First-principles data

Si2 Zr3 in P4/mbm, No. 127, (100) facet, 3.6-Å-thick slab | GGA-PBE | E_surf: 2.27 J/m²
Ni1 Si2 Zr1 in Pmn21, No. 31, (100) facet, 7.7-Å-thick slab | PET-OMat-S (machine-learned potential) | E_surf: 1.38 J/m²
B2 IrAl, (110) facet, 6.3-Å-thick slab | DFT-LDA | E_surf: 2.32 J/m²
RuCoSi2 in P4/mmm, (110) surface, 4.1 Å film | GGA-PBEsol | E_surf: 1.68 J/m²
thortveitite-type In2Ge2O7 in C2/m, (110) surface, 10.6 Å film | PET-OMAD-S (machine-learned potential) | E_surf: 0.94 J/m²
C2 Cr1 Mo3 N2 in P-6m2, No. 187, (11-20) facet, 7.1-Å-thick slab | r²SCAN (remark: doubtful: it includes the strain energy of another functional's geometry) | E_surf: 2.92 J/m²
HfWO4 in P21/c, (001) surface, 7.7 Å film | DFT-LDA | E_surf: 1.51 J/m²
LaLuO3 (lanthanum lutetium oxide) in Pnma, No. 62, (001) facet, 5.8-Å-thick slab | MACE-MPA-0 (machine-learned potential) | E_surf: 1.17 J/m²
Co1 Fe4 in C2/m, No. 12, (100) facet, 3.5-Å-thick slab | EAM (force field) | E_surf: 1.65 J/m²
NiS (nickel(II) sulfide) in Fm-3m, No. 225, (001) facet, 18.6-Å-thick slab | DFT-LDA (remark: doubtful: it includes the strain energy of another functional's geometry) | E_surf: 0.87 J/m²
AlN (aluminum nitride), (10-10) facet, 8.0-Å-thick slab | GGA-PBE (remark: doubtful: it includes the strain energy of another functional's geometry) | E_surf: 2.22 J/m²
ordered Cd0.6Hg0.4Se in I-4m2, No. 119, (100) facet, 4.3-Å-thick slab | GGA-PBEsol | E_surf: 0.23 J/m²
ZrO2 (zirconia) in P42/nmc, No. 137, (100) facet, 3.6-Å-thick slab | GGA-PBEsol | E_surf: 0.95 J/m²; vs measured: ZrO2 (tetragonal, P42/nmc): mean surface energy = 0.9 J/m² (powder, nanostructure, surface enthalpy, nanocrystalline, area from XRD crystallite size, oxide melt solution calorimetry)
ordered PtS0.5SeTe0.5 in Cm, No. 8, (010) facet, 5.7-Å-thick slab | GGA-PBE (remark: doubtful: it includes the strain energy of another functional's geometry) | E_surf: 0.81 J/m²
Co1 Ge2 Ir1 Mn2 in P-6m2, No. 187, (11-20) facet, 8.3-Å-thick slab | GGA-PBEsol | E_surf: 1.69 J/m²
Mg1 S2 Se1 Zn2 in P3m1, No. 156, (11-20) facet, 5.9-Å-thick slab | PW91 (remark: doubtful: it includes the strain energy of another functional's geometry) | E_surf: 0.50 J/m²